Simulation summary

According to DFT-r2SCAN, Ga-doped Si3Ge (P-4m2, 0.694% of Si sites substituted, 2.5×10²⁰ cm⁻³) (ordered alloy, periodic neutral dopants, site beside 2 Si and 2 Ge, undoped r2SCAN lattice, site symmetry mm2, no SOC) (remark: the same calculation in HSE06 missed its lab check; another form is close in energy, and other methods may prefer it) has a hole optical effective mass of 0.323 m₀ and a plasma energy Ep without background dielectric screening of 1.04 eV.

According to TASK on r2SCAN geometries, BAs (F-43m) with Zn on 3.12% of the B sites (1.1×10²¹ cm⁻³) (periodic array of neutral dopants, at the undoped r2SCAN lattice, no spin-orbit coupling) (remark: the same calculation in HSE06 missed its lab check) has a hole optical effective mass of 0.326 m₀ and a plasma energy Ep without background dielectric screening of 2.20 eV.

At the TASK on r2SCAN geometries level, C-doped BAs (F-43m, 5.7×10²⁰ cm⁻³, 1.56% of As sites substituted) (periodic dopants in charge state q = 0, undoped lattice parameters from r2SCAN, w/o SOC) (remark: the same calculation in HSE06 missed its lab check) shows a hole optical effective mass of 0.295 m₀ and a plasma energy Ep without background dielectric screening of 1.63 eV.

At the HSE06 on r2SCAN geometries level, Zn-doped AlSb (F-43m, 5.4×10²⁰ cm⁻³, 3.12% of Al sites substituted) (periodic dopant array, charge state q = 0, cell fixed to the undoped r2SCAN+rVV10 lattice, no SOC) (remark: this method missed its lab check) shows a hole optical effective mass of 0.411 m₀ and a plasma energy Ep without background dielectric screening of 1.34 eV.